Calculated properties

Within RPBE on rescaled PBEsol geometries, a kink in the A-type step on the (111) surface of Pt (Fm-3m, cubic) (unreconstructed, from the vicinal (9 7 13) surface with kinks 6.9 Å apart and terraces 9.3 Å wide) (remark: the same calculation in r2SCAN+rVV10 missed its lab check) is found to have a kink formation energy Ek of 153 meV, an estimated mean separation of thermally excited kinks (25 °C, independent-kink approximation) of 53 nm, an estimated mean separation of thermally excited kinks (200 °C, independent-kink approximation) of 6.1 nm and an estimated mean separation of thermally excited kinks (400 °C, independent-kink approximation) of 2.2 nm.